Calculated properties

TiNbCN (Pmm2, #25)
functional: PBEsol
remark: doubtful
electron-phonon coupling strength λ: 1.146
electron mean free path (EMFP) at room temperature: 1.494 nm

ZrZn2Ge (P4/mmm, #123)
functional: PET-MAD-S 1.6 (machine-learned potential)
V/N: 16.4 A^3/atom